formula, case, functional, remark, oxygen-17 quadrupolar coupling C_Q [MHz]
non-crystalline Ga-Zn oxide of metal composition Ga:Zn = 5:1, "O atom (bonded to 3 Ga; 3.26 Å from the defect) at an O vacancy holding two H (charge 0; as two H on metals; the missing O was bonded to 3 Ga; nearest metals Ga at 1.7 Å, Ga at 1.9 Å, Ga at 2.3 Å, Ga at 3.3 Å and Ga at 3.4 Å)", HSE06 on r2SCAN geometries, such values missed their lab check; a learned potential made the glass, 6.64
amorphous Ga-Zn oxide (Ga:Zn = 2:1), "O atom (bonded to 2 Ga and 2 Zn; 2.44 Å from the defect) at an O vacancy holding two H (charge 0; as two H on metals; the missing O was bonded to 2 Ga and 2 Zn; nearest metals Ga at 2.2 Å, Ga at 2.4 Å, Zn at 2.5 Å, Zn at 2.6 Å and Ga at 3.6 Å)", HSE06 on r2SCAN geometries, such values missed their lab check; a learned potential made the glass, -2.76
a-InGaZnO (In:Ga:Zn = 1:4:1), "O atom (bonded to 1 In, 1 Ga and 1 Zn; 3.69 Å from the defect) at interstitial H (charge +1; as a hydroxyl; nearest metals Ga at 2.3 Å, In at 2.5 Å, In at 2.5 Å, Ga at 2.6 Å and Ga at 2.8 Å)", LAK on r2SCAN geometries, such values missed their lab check; a learned potential made the glass, 4.33
non-crystalline In-Ga oxide of metal composition In:Ga = 1:1, "O atom (bonded to 3 In and 1 Ga; 2.88 Å from the defect) at an O vacancy with one H 3.2 Å away (charge -1; as H on metal; the missing O was bonded to 3 In and 1 Ga; the metals nearest to the vacant site are Ga at 1.7 Å, In at 1.8 Å, In at 2.5 Å, Ga at 3.6 Å and Ga at 3.7 Å)", LAK on r2SCAN geometries, "such values missed their lab check; a learned potential made the glass; metals trap two of the electrons, and in HSE06 such forms are almost never as stable as charge +1", 2.67